Computed values

freestanding (001)-oriented tetragonal ZrO2 (P42/nmc) thin film with a thickness of 6 cation layers, 3.6 × 3.6 × 5.2 Å cell setting, +1.5% equibiaxial strain, adsorbate-free | r2SCAN+rVV10 (remark: not checked against measurements; it may have no barrier to the lower form; only metastable) | mean cation Bader charge in cation layer 1 (counted from the surface, mean of both faces): 2.60 e | mean cation Bader charge in cation layer 2 (counted from the surface, mean of both faces): 2.67 e | mean cation Bader charge in cation layer 3 (counted from the surface, mean of both faces): 2.68 e
CH2NH(ads) on W(110) | optB88-vdW//rev-vdW-DF2 (remark: the same calculation in rev-vdW-DF2 missed its lab check) | adsorption energy (negative if bound): -2.69 eV | formation energy (against CH4(g), NH3(g) and H2(g)): -0.34 eV
Si(111) covered by 1 ML F (one per top Si atom), etch step (*Si)3Si• + CF4(g) → (*Si)3SiF + CF3(g) (the dangling bond taking F from CF4), surface unit cell of 1.15 nm² | transition-state theory on HSE06-D3(BJ)//r2SCAN+rVV10 with a ωB97M-V cluster correction (remark: r2SCAN+rVV10 missed its lab check on barriers; semilocal DFT tends to lower or remove radicals' barriers) | log10 of the rate of crossing the barrier in s⁻¹ (from the gas at 1 Torr, per free site, 25 °C): -20.7 | log10 of the rate of crossing the barrier in s⁻¹ (from the gas at 1 Torr, per free site, 250 °C): -10.3 | log10 of the rate of crossing the barrier in s⁻¹ (from the gas at 1 Torr, per free site, 600 °C): -4.5 | log10 of the rate constant of crossing the barrier in s⁻¹ (from the adsorbed state, 25 °C): -12.0
wurtzite GaN with Lu on 16.7% of the cation sites, (0001) film at -1% biaxial strain, one quasi-random Ga40Lu8N48 cell, lowest unconstrained path found for polarization reversal in 48 formula units | HSE06 on r2SCAN+rVV10 geometries | theoretical band gap (at the transition state): 3.00 eV
gas-phase reaction MoOCl3 + SiH4 → Mo(O)HCl2 + SiH3Cl | r2SCAN-D4//PBE0-D3(BJ) (remark: not checked against measurements) | reaction enthalpy at 298 K: 16.1 kJ/mol
Lu-doped wurtzite GaN with Lu on 8.33% of cation sites, (0001) film, equibiaxial strain +3%, one SQS realization (Ga44Lu4N48), single polarization domain | LDA (remark: the same calculation in r2SCAN+rVV10 missed its lab check) | piezoelectric constant d33,f of a clamped film (along its normal): 5.51 pm/V
gas-phase reaction AlH3(NHMe2) → AlH3 + HNMe2 | a collision-limit estimate on r2SCAN-D4//PBE0-D3(BJ) (remark: not checked against measurements) | log10 of an upper bound on the high-pressure rate constant in s⁻¹ (200 °C): 2.2 | log10 of an upper bound on the high-pressure rate constant in s⁻¹ (300 °C): 4.8 | log10 of an upper bound on the high-pressure rate constant in s⁻¹ (400 °C): 6.6
free-standing (001) slab of polar orthorhombic (Pca21) HfO2 with 3 cation layers, c-axis polarization, 26 Å² cell, 2 H2O added to each surface, 1 H⁺ relocated from the positively poled to the negatively poled surface | one-shot HSE06 on r2SCAN+rVV10 orbitals and geometries (remark: not checked against measurements; sensitive to the arrangement of H; the k-mesh can miss a band edge) | ionisation energy (polarization's positive face): 6.82 eV | ionisation energy (polarization's negative face): 6.33 eV | electron affinity (polarization's positive face): 1.14 eV | electron affinity (polarization's negative face): 0.65 eV | theoretical band gap (counting any surface states): 5.68 eV
OH-terminated wz-CoO(0001), 5.7 bridge-bonded OH per nm², a model for cobalt's native oxide, reaction OH* + aniline → NHPh* + H2O, 1.40 nm² surface unit cell | r2SCAN+rVV10 | H-O distance at the transition state (a bond that the reaction forms): 1.11 Å | Co-N distance at the transition state (a bond that the reaction forms): 2.00 Å | N-H distance at the transition state (a bond that the reaction breaks): 1.44 Å | Co-O distance at the transition state (a bond that the reaction breaks, shorter of two): 2.00 Å | Co-O distance at the transition state (a bond that the reaction breaks, longer of two): 3.33 Å | lower bound on the transition state's imaginary frequency: 125 cm-1
B19 MoIr [#51], single-crystalline, (100) top surface, in-plane current with I ⟂ [010], specularity parameter p = 0 at all surfaces | r2SCAN + a Boltzmann size-effect model (remark: not checked against measurements; its bulk resistivity comes from a calculation that missed its lab check; the phonons aren't converged) | square-wire resistivity at 295 K (5 nm wide): 28.8 μΩ cm | square-wire resistivity at 295 K (10 nm wide): 19.6 μΩ cm | square-wire resistivity at 295 K (20 nm wide): 15.2 μΩ cm
F_O defect in a-Ga-Zn-O (Ga/Zn = 1/5), relative to half a molecule each of F2 and O2, electron chemical potential at the CBM, O site with original nearest neighbours Ga at 1.82, 1.84 Å and Zn at 1.98 Å | DD-PBE0 (remark: a learned potential made the glass; not checked against measurements; one site in one model) | formation energy (charge +1): 0.23 eV
reactant complex of the gas-phase abstraction Ru(cymene)(chd) + OH → Ru(cyclo[C(CH(CH3)2)CHCHC(CH2)CHCH])(chd) + H2O, doublet; chd: 1,3-cyclohexadiene, cymene: p-cymene | ωB97X-D3(BJ) | C-H distance (bond that the reaction breaks): 1.10 Å | C-H Mayer bond order (bond that the reaction breaks): 0.96 | O-H distance (bond that the reaction forms): 2.52 Å | O-H Mayer bond order (bond that the reaction forms): 0.00
In-doped wurtzite Zn0.67Mg0.33O with In on 8.33% of cation sites and charge-compensating vacancies on 4.17% of cation sites, zero external stress, random alloy modelled by one Zn26Mg16In4O48 SQS, no domain walls | r2SCAN+rVV10 (remark: not checked against measurements) | elastic constant C11: 191 GPa | elastic constant C12: 124 GPa | elastic constant C13: 101 GPa | elastic constant C33: 98 GPa | elastic constant C44: 47 GPa
GaMe3 adsorbed on bare Pd(111), coverage 0.95 per nm², reacted: split into GaCH3 (on Pd) and 2 × CH3 (on Pd), 2 Ga-C bonds opened | r2SCAN+rVV10 | shortest bond from adsorbate Ga to surface Pd: 2.40 Å | shortest bond from adsorbate C to surface Pd: 2.03 Å
LuZnSn2 [P4/nmm], r2SCAN structure | HSE06 | mean Fermi velocity: 9.91 ×10⁵ m/s
β-Si3N4(0001) with 6.0 NH2 and 6.0 NH per nm², reaction N-SiH(NMe2)2* + N2H4 → N-SiH(NMe2)(NHNH2)* + HNMe2 (co-reactant's ligand exchange; following N-H* + SiH(NMe2)3 → N-SiH(NMe2)2* + HNMe2; the grafted Si is bonded to one NH of the surface), 1.50 nm² cell | r2SCAN+rVV10 | length of the new Si-N bond in the product: 1.71 Å
second intermediate in the aqueous cleavage of the Si-H bond of Si(NH2)3-H (a cluster model of hydrogen-rich nitride or polysilazane) by water, 3 further explicit waters, in pure water, associative path; at this point: adduct | ωB97M-V/SMD//B3LYP-D4 | Si-H Wiberg bond order (bond to the leaving group): 0.76 | intrinsic atomic orbital charge on the central Si: 1.52 e | intrinsic atomic orbital charge on the leaving H: -0.30 e
the aqueous cleavage of the Si-C bond of Si(OSiH3)3-CH3 (a cluster model of a low-k organosilicate) by water, 3 further explicit waters, in pure water, associative path | ωB97M-V/SMD//B3LYP-D4 (remark: this method missed its lab check) | gas-phase electronic part of the Gibbs energy barrier at 25 °C: 143.1 kJ/mol | continuum solvation part of the Gibbs energy barrier at 25 °C: 2.7 kJ/mol | zero-point part of the Gibbs energy barrier at 25 °C: 4.2 kJ/mol | thermal enthalpy part of the Gibbs energy barrier at 25 °C: -6.7 kJ/mol | entropic (-TΔS) part of the Gibbs energy barrier at 25 °C: 63.2 kJ/mol
Hf2Si [#140], jump of one matrix silicon atom into an adjacent vacant silicon site, hop length 2.59 Å, hop vector (0, 0, -0.5) in units of the lattice vectors a, b, c | RPBE (remark: not checked against measurements) | energy barrier: 1.54 eV
substitutional N at the O site in a-InGaZnO with In:Ga:Zn = 1:1:4, on a fourfold-coordinated O site with Zn (1.87, 1.92, 1.93 Å) and In (2.24 Å) neighbors in the pristine host | r2SCAN (remark: a learned potential made the glass; not checked against measurements, and a related check on crystals missed; one site in one model; in a larger cell the conduction band may take its electrons) | transition level above valence band (+1/-1): 0.70 eV
NEt3 adsorbed on α-cristobalite SiO2(101) with 4.9 single silanols per nm², undissociated, 0.61 molecules/nm² | rev-vdW-DF2//r2SCAN+rVV10 (remark: the same calculation in r2SCAN+rVV10 missed its lab check) | adsorption energy (negative if bound): -0.97 eV
wurtzite BeO [#186], Ge_Be | G0W0 from r2SCAN + r2SCAN relaxation energies (remark: a charge may not be stable; the host's gap may be too narrow; not converged with the cell's size; not checked against measurements) | transition level above valence band (+1/0): 5.78 eV
InGaZnO4 (amorphous, initially bare) after HBr adsorption to a surface coverage of 7.7 per square nanometer, removal of one surface atom as ZnBr2(g), surface unit cell of 1.16 nm² | rev-vdW-DF2//r2SCAN+rVV10 (remark: not checked against measurements; a rebuilt layer, which a real surface needn't reach; an upper bound; one patch of a glass that a learned potential made) | removal energy (at the easiest site found, with any ligands taken from the surface): 1.63 eV
LuAgPb [P-62m], r2SCAN structure | PBEsol + Boltzmann transport with a constant mean free path (remark: the same calculation in r2SCAN missed its lab check; so anisotropic that a polycrystal's value can lie far from the mean) | apparent carrier density from the size of the mean Hall coefficient at 295 K: 0.435 ×10²² cm⁻³ | Hall mobility at 295 K per nm of mean free path: 1.91 cm²/(V s)